| formula | symmetry | case | method | remark | result |
|---|---|---|---|---|---|
| BiTa7O19 | P-6c2 | Ni on Ta's site, site 2c at 1/3 2/3 0 | r2SCAN with HSE06 band edges | further charges may be stable | (-2/-3) level relative to the valence band maximum 1.51 eV; (-2/-3) level's depth below the conduction band minimum 2.91 eV |
| tetragonal AlInMgTe4 | I-4 | point defect H_i | hybrid DFT (HSE06) | - | (+1/-1) level relative to the valence band maximum 1.24 eV; (+1/-1) level's depth below the conduction band minimum 0.94 eV |
| Ta2RuPtSn2 | I-42d | Sn vacancy | r2SCAN with HSE06 band edges | further charges may be stable | (-2/-3) level relative to the valence band maximum 1.24 eV; (-2/-3) level's depth below the conduction band minimum 0.21 eV |
| monoclinic ScYRb2Te4 | P2/m | point defect N_Te, Wyckoff position 2m (0.24, 0, 0.7) | DD-RSH-CAM | further charges may be stable | (+1/-1) level relative to the valence band maximum 0.13 eV; (+1/-1) level's depth below the conduction band minimum 2.06 eV |